the Σ9 (221)[1-10] STGB in fcc Ag (pulled along its normal at 0 K with the lateral lattice held, 80-site bicrystal 5.8 Å across at its narrowest with boundaries 14 Å apart, 450 eV cutoff, strain counted from the clean bicrystal's length) was studied in r2SCAN, where its length of the most elongated Ag–Ag bond at 0% strain equals 2.83 Å and its radius of the largest cavity at a strain of 0%, from its centre to the nearest nucleus equals 2.2 Å.